Simulation summary

Cl₆CsInK₂ in R3
functional: PET-OMat-S (machine-learned potential)
ΔH_f: -1.82 eV/atom

LaRu in Pm-3m
functional: PET-OMAD-S (machine-learned potential)
ΔH_f: -0.08 eV/atom

Ge₂In₂O₇ in Fd-3m
functional: DFT-HSE06
ΔH_f: -1.66 eV/atom

KLiTe in P4/nmm
functional: MACE-MPA-0 (machine-learned potential)
ΔH_f: -1.10 eV/atom

GeHf₄S₄Si₃ in I-42m
functional: TM
remark: doubtful: it includes the strain energy of another functional's geometry
ΔH_f: -1.30 eV/atom

HgP₂Rb₄ in R-3m
functional: DFT-PBEsol
ΔH_f: -0.35 eV/atom

CNNb₂Ta₂ in P3m1
functional: DFT-HSE06
ΔH_f: -0.84 eV/atom

L12 TaIr3 in Pm-3m
functional: BLYP
ΔH_f: -0.69 eV/atom

PtS₃Se₃Sn₂ in P3m1
functional: SCAN+rVV10
ΔH_f: -0.45 eV/atom

Ca₄F₅H₃ in P-43m
functional: MS2
ΔH_f: -2.66 eV/atom

KSrMgIn in F-43m
functional: DFT-r2SCAN
ΔH_f: -0.03 eV/atom

BePbSb₂ in I-42d
functional: SCAN
ΔH_f: 0.06 eV/atom

Se₄Ta₃V₃ in Amm2
functional: r2SCAN+rVV10
ΔH_f: -0.57 eV/atom

Al₇Ru in Fmmm
functional: DFT-HSE06
remark: doubtful: it includes the strain energy of another functional's geometry
ΔH_f: -0.27 eV/atom

Pb2SSe in C2/m
functional: DFT-PBEsol
ΔH_f: -0.55 eV/atom

Mg2VAs3 in Cmc21
functional: DFT-HSE06
ΔH_f: -0.32 eV/atom